Computed values

DFT (r2SCAN) run on cubic SnCuNiSc (F-43m) finished: reflectance (450 nm) = 43 %, reflectance (550 nm) = 46 %, reflectance (633 nm) = 56 %, reflectance (650 nm) = 55 %
GW (G0W0 from r²SCAN) run on trigonal Sr3SeS2 (P-3m1) finished: calculated band gap = 4.12 eV
DFT (r2SCAN) run on tetragonal AgNiSrGe (P4/nmm) finished: shear modulus = 15.9 GPa, Young's modulus = 43.1 GPa, Poisson ratio = 0.36, density = 6.20 g/cm³, hydrostatic bulk modulus = 50.4 GPa, universal anisotropy index = 1.3
DFT (r2SCAN) run on rhombohedral Al7Au3Tm (R-3c) finished: states at the Fermi level per eV per atom of its element (Tm 5d) = 0.27, states at the Fermi level per eV per atom of its element (Au 5d) = 0.035, states at the Fermi level per eV per atom of its element (Al 3p) = 0.16
r²SCAN+rVV10 run on triclinic MoTe2Se2Br (P-1) finished: nearest neighbours (Te–Se) = 2.50 Å, nearest neighbours (Mo–Se) = 2.56 Å, nearest neighbours (Te–Br) = 2.88 Å
DFT (r2SCAN) run on orthorhombic RuCa2P4 (Pbca) finished: nearest neighbours (P–P) = 2.21 Å, nearest neighbours (Ru–P) = 2.34 Å, nearest neighbours (Ca–P) = 2.93 Å
DFT (r2SCAN) run on cubic InRhRuSc (F-43m) finished: states at the Fermi level = 0.63 per eV per atom
r²SCAN + spin-orbit coupling run on Cs2BeBr4 (P21/m) finished: valence spin splitting = 0.00 meV, valence spin splitting coefficient α = 0.00 eV Å, conduction spin splitting = 0.00 meV, conduction spin splitting coefficient α = 0.00 eV Å
r²SCAN+U run on monoclinic CrFr2H4F10 (P21/c) finished: formation energy = -2.37 eV per atom
DFT (r2SCAN) run on LiSbS2 (R-3) finished: shear modulus = 15.6 GPa, Young's modulus = 38.1 GPa, Poisson ratio = 0.22, density = 3.60 g/cm³, hydrostatic bulk modulus = 22.2 GPa, universal anisotropy index = 0.48
DFT (r2SCAN) run on MgRuSi (P4/nmm) finished: interband ε2 (3 eV) = 11, interband ε2 (5 eV) = 7.4
hybrid DFT (HSE06) run on orthorhombic RuCsTeO6 (Imma) finished: calculated least direct gap = 2.18 eV
DFT (r2SCAN) run on tetragonal Al3Ru4Fe (P4/mmm) (remark: metallic, and in good metals electrons carry most of the heat) finished: electronic thermal conductivity by Wiedemann Franz at 300 K (PBEsol) = 49 W/(m K), bulk over shear modulus = 1.75, longitudinal sound speed = 6.83 km/s, transverse sound speed = 3.89 km/s, mean sound speed = 4.32 km/s, Debye temperature = 546 K, minimum lattice thermal conductivity = 1.5 W/(m K)
DFT (r2SCAN) run on monoclinic RuAg2O4 (C2/m) finished: plasma frequency = 1.50 eV, rms Fermi velocity = 2.07 ×10⁵ m/s, resistivity times mean free path = 51.0 ×10⁻¹⁶ Ω m², lowest plasma frequency = 1.15 eV, highest plasma frequency = 1.72 eV, resistivity times mean free path along best axis = 42.5 ×10⁻¹⁶ Ω m²
DFT (r2SCAN) run on orthorhombic Pt2YGe (Pnma) finished: resistivity times mean free path along worst axis = 44.9 ×10⁻¹⁶ Ω m²
DFT (r2SCAN) run on rhombohedral Fe9HfMg2 (R-3m) finished: net magnetic moment = 1.78 μB per atom